Calculated properties

monoclinic ordered BaMgAgAl0.5Ga0.5 (Pm) by PET-OMAD-S (machine-learned potential) => energy of mixing from BaMgAgGa and BaMgAgAl in the R3m structure 0.196 meV/atom